Simulation summary

When orthorhombic PtPdSi<sub>2</sub> [Pmn2<sub>1</sub>, orthorhombic] (+1.6% biaxial strain in the (100) plane) is calculated with PBEsol, the maximum first-shell Si–neighbour separation r<sub>max</sub> is 2.827 Å and the perpendicular strain ε<sub>⊥</sub> along the (100) normal is -2.040 %.
When monoclinic ordered Zr<sub>0.5</sub>Ti<sub>0.5</sub>VCo<sub>2</sub>Si<sub>2</sub> [Pm, monoclinic] (+1% biaxial strain in the (001) plane) is calculated with PBE, the maximum first-shell Si–neighbour separation r<sub>max</sub> is 2.723 Å and the perpendicular strain ε<sub>⊥</sub> along the (001) normal is -0.769 %.
We ran PBE on orthorhombic ordered NiGe<sub>0.5</sub>Si<sub>0.5</sub> [Pmc2<sub>1</sub>, orthorhombic] and found that its maximum first-shell Si–neighbour separation r<sub>max</sub> is 2.777 Å.
We ran PBEsol on SiGe [Pm] (-1% uniaxial strain along [001]) and found that its maximum first-shell Si–neighbour separation r<sub>max</sub> is 2.415 Å and its average lateral strain is 0.215 %.
We ran r2SCAN on monoclinic NbWSi<sub>4</sub> [C2/m, monoclinic] (-3% biaxial strain in the (001) plane) and found that its maximum first-shell Si–neighbour separation r<sub>max</sub> is 2.718 Å and its perpendicular strain ε<sub>⊥</sub> along the (001) normal is 2.171 %.
When orthorhombic Zr<sub>2</sub>VRu<sub>3</sub>Si<sub>3</sub> [Amm2, orthorhombic] is calculated with PBEsol, the maximum first-shell Si–neighbour separation r<sub>max</sub> is 2.764 Å.
When monoclinic PdCoSi<sub>2</sub> [P2<sub>1</sub>/m, monoclinic] (+1.5% uniaxial strain along [100]) is calculated with PBE, the maximum first-shell Si–neighbour separation r<sub>max</sub> is 2.593 Å and the average lateral strain is -0.604 %.
We ran r2SCAN on TaGeSi [Fdd2] (+0.5% uniaxial strain along [100]) and found that its maximum first-shell Si–neighbour separation r<sub>max</sub> is 3.312 Å and its average lateral strain is -0.109 %.
We ran PBEsol on monoclinic SnSi<sub>2</sub>O<sub>6</sub> [C2, monoclinic] (-0.75% biaxial strain in the (001) plane) and found that its maximum first-shell Si–neighbour separation r<sub>max</sub> is 1.639 Å and its perpendicular strain ε<sub>⊥</sub> along the (001) normal is 0.316 %.
When Si3GeSn2 [Imm2] is calculated with PBEsol, the maximum first-shell Si–neighbour separation r<sub>max</sub> is 2.568 Å.
We ran r2SCAN on orthorhombic VTiSi<sub>2</sub> [Cmmm, orthorhombic] and found that its maximum first-shell Si–neighbour separation r<sub>max</sub> is 2.863 Å.
We ran PBE on GeSi2O6 [C2] (+3.6% biaxial strain in the (010) plane) and found that its maximum first-shell Si–neighbour separation r<sub>max</sub> is 1.650 Å and its perpendicular strain ε<sub>⊥</sub> along the (010) normal is -0.934 %.